Computed values

wurtzite AlN in P63mc, Ge on Al's site next to Ti on Al's site, charge +1, spin 1/2, about Cs symmetry, nucleus: Al with 4 N at 1.88 to 1.91 Å, 3.02 Å from the atom with the most spin
functional: r2SCAN on HSE06 geometries
remark: the isotropic part lacks core polarization
isotropic ²⁷Al hyperfine coupling a: 21.9 MHz
axial ²⁷Al hyperfine coupling b (A∥ = a + 2b): 0.88 MHz

α-aluminum(III) oxide in R-3c, #167, interstitial Rh, charge +2, spin 1/2, about Ci symmetry, nucleus: Al with 6 O at 1.80 to 2.10 Å, 2.86 Å from the atom with the most spin, mean of 2 alike
functional: PBEsol on HSE06 geometries
remark: the isotropic part lacks core polarization
isotropic ²⁷Al hyperfine coupling a: -2.64 MHz
axial ²⁷Al hyperfine coupling b (A∥ = a + 2b): 0.64 MHz